- appearance of Br⁺ from gaseous AsHBr under electron impact (co-products: AsH + 2 e⁻): ωB97M-V//ωB97X-D3(BJ) (remark: not checked against measurements) thermochemical threshold energy at 0 K 14.26 eV
- gas-phase dissociative ionization e⁻ + AlCl(OSiMe3) → AlCl + OSiMe3⁺ (rearranged) + 2 e⁻: B2GP-PLYP-D3(BJ)//ωB97X-D3(BJ) (remark: not checked against measurements) thermochemical threshold energy at 0 K 9.70 eV
- neutral loss of CH3 on electron ionization of gaseous CH3CO (products: CO⁺ + CH3 + 2 e⁻), parent molecule: acetyl radical: r²SCAN-D4//ωB97X-D3(BJ) (remark: not checked against measurements) thermochemical threshold energy at 0 K 14.49 eV
- appearance of O⁺ from gaseous CoOBr2 under electron impact (co-products: CoBr2 + 2 e⁻): PBE0-D3(BJ)//ωB97X-D3(BJ) (remark: not checked against measurements) thermochemical threshold energy at 0 K 15.59 eV
- gas-phase dissociative ionization e⁻ + SiMe3(NEtMe) → SiMe3⁺ + NEtMe + 2 e⁻: PBE0-D3(BJ)//ωB97X-D3(BJ) (remark: not checked against measurements) thermochemical threshold energy at 0 K 10.04 eV
- loss of Cl⁻ from AlCl2(PH3) on gas-phase electron attachment to leave neutral AlCl(PH3): ωB97M-V//ωB97X-D3(BJ) (remark: not checked against measurements) thermochemical threshold energy at 0 K -0.37 eV
- F atom elimination from C6F6 upon gas-phase electron capture to leave the C6F5⁻ anion, parent molecule: hexafluorobenzene: r²SCAN-D4//ωB97X-D3(BJ) (remark: not checked against measurements) thermochemical threshold energy at 0 K 2.11 eV
- the gas-phase ion-pair formation e⁻ + CF3I → CF3⁺ + I⁻ + e⁻: ωB97M-V//ωB97X-D3(BJ) (remark: not checked against measurements) thermochemical threshold energy at 0 K 8.26 eV
- the gas-phase dissociative ionization e⁻ + iPr-amd → (CH3)2CHNC(CH3)N + iPr⁺ + 2 e⁻, parent molecule: the neutral radical of the N,N'-diisopropylacetamidinato ligand: PBE0-D3(BJ)//ωB97X-D3(BJ) (remark: not checked against measurements) thermochemical threshold energy at 0 K 10.40 eV
- appearance of Cl⁺ from gaseous InCl2(NH2) under electron impact (co-products: InCl(NH2) + 2 e⁻): r²SCAN-D4//ωB97X-D3(BJ) (remark: not checked against measurements) thermochemical threshold energy at 0 K 16.79 eV
- gas-phase dissociative ionization e⁻ + Si(iBu)F3 → SiF3⁺ + iBu + 2 e⁻: B2GP-PLYP-D3(BJ)//ωB97X-D3(BJ) (remark: not checked against measurements) thermochemical threshold energy at 0 K 13.25 eV
- gas-phase dissociative electron attachment e⁻ + V(O)Me3 → VMe3 + O⁻: PBE0-D3(BJ)//ωB97X-D3(BJ) (remark: not checked against measurements) thermochemical threshold energy at 0 K 4.96 eV
- gas-phase dissociative ionization e⁻ + InMe(SiMe3) → InMe + SiMe3⁺ + 2 e⁻: r²SCAN-D4//ωB97X-D3(BJ) (remark: not checked against measurements) thermochemical threshold energy at 0 K 7.39 eV
- Cl⁻ + ZrOCl⁺ ion-pair channel of gas-phase ZrOCl2 under electron impact: B2GP-PLYP-D3(BJ)//ωB97X-D3(BJ) (remark: not checked against measurements) thermochemical threshold energy at 0 K 8.71 eV
- ZrI⁺ formation from gas-phase ZrI2 (e⁻ + ZrI2 → ZrI⁺ + I + 2e⁻): ωB97M-V//ωB97X-D3(BJ) (remark: not checked against measurements) thermochemical threshold energy at 0 K 10.25 eV
- formation of the CO⁺/FeBr2(CO)⁻ ion pair in electron collisions with free FeBr2(CO)2 molecules: PBE0-D3(BJ)//ωB97X-D3(BJ) (remark: not checked against measurements) thermochemical threshold energy at 0 K 12.01 eV
- gas-phase dissociative electron attachment e⁻ + HfCp(OH)3 → HfCp(OH)2⁻ + OH: PBE0-D3(BJ)//ωB97X-D3(BJ) (remark: not checked against measurements) thermochemical threshold energy at 0 K 5.11 eV
- gas-phase dissociative ionization e⁻ + BiMe3 → BiMe2⁺ + CH3 + 2 e⁻: PBE0-D3(BJ)//ωB97X-D3(BJ) (remark: not checked against measurements) thermochemical threshold energy at 0 K 9.31 eV
- gas-phase ion-pair formation e⁻ + Ru(allyl)I(CO) → Ru(allyl)(CO)⁺ + I⁻ + e⁻: PBE0-D3(BJ)//ωB97X-D3(BJ) (remark: not checked against measurements) thermochemical threshold energy at 0 K 6.96 eV
- gas-phase dissociative ionization e⁻ + PO(OMe)2 → PO(OMe) + OCH3⁺ (rearranged) + 2 e⁻: B2GP-PLYP-D3(BJ)//ωB97X-D3(BJ) (remark: not checked against measurements) thermochemical threshold energy at 0 K 9.04 eV
- Cl⁻ + SF⁺ ion-pair channel of gas-phase SFCl under electron impact: CCSD(T)//ωB97X-D3(BJ) (remark: not checked against measurements) thermochemical threshold energy at 0 K 9.33 eV
- gas-phase dissociative electron attachment e⁻ + NHSiMe3 → (CH3)2SiNH + CH3⁻, parent molecule: trimethylsilylaminyl radical: PBE0-D3(BJ)//ωB97X-D3(BJ) (remark: not checked against measurements) thermochemical threshold energy at 0 K 1.95 eV
- appearance of Cl⁺ from gaseous ScCl2(SH) under electron impact (co-products: ScCl(SH) + 2 e⁻): PBE0-D3(BJ)//ωB97X-D3(BJ) (remark: not checked against measurements) thermochemical threshold energy at 0 K 18.12 eV
- gas-phase dissociative electron attachment e⁻ + Ta(OEt)5 → Ta(OEt)4⁻ + OEt: PBE0-D3(BJ)//ωB97X-D3(BJ) (remark: not checked against measurements; a structure keeps a stray imaginary mode) thermochemical threshold energy at 0 K 3.70 eV